Computed values

plumboselite (Pb$_3$O$_2$(SeO$_3$))
functional: r2SCAN+rVV10
density: 8.08 g/cm³
energy above competing phases: -19 meV/atom
cohesive energy: 4.15 eV/atom
measured: density 8.007 g/cm³ (orthorhombic, single crystal, calculated from X-ray cell)

triclinic Rb$_3$SbBrCl$_5$ in P1
functional: r2SCAN+rVV10
formation energy: -1.8 eV/atom

monoclinic Ge$_2$SiO$_6$ in C2/m
functional: r2SCAN+rVV10
volume: 10 Å³/atom

trigonal TiBe$_2$Si$_2$ in P$\bar{3}$m1
functional: r2SCAN
density: 3.03 g/cm³
cohesive energy: 4.45 eV/atom
states at Fermi level: 0.238 per eV per atom

tetragonal PtCdGa in P4/nmm
functional: r2SCAN
bulk modulus: 109 GPa

tetragonal Sr$_2$Fe$_3$RhSi$_4$ in P$\bar{4}$m2
functional: r2SCAN
magnetic moment: 0.0 μB/atom

K2MgSc2S5 in R3m
functional: r2SCAN+rVV10
mass that the first step gives off as S: 9.1 %

monoclinic Ag$_2$Cd(CN)$_4$ in P2/m
functional: r2SCAN
volume: 18 Å³/atom

orthorhombic Ba$_2$TiO$_3$ in Immm
functional: r2SCAN
volume: 18 Å³/atom

orthorhombic NaTlF$_4$ in Cmmm
functional: HSE06
volume: 16 Å³/atom

monoclinic Ba$_3$Ge$_2$O$_7$ in C2
functional: HSE06
calculated band gap: 5.6 eV

tetragonal K$_2$MoF$_6$ in I4/mmm
functional: r2SCAN
largest atomic moment: 1.05 μB
magnetisation: 0.00 T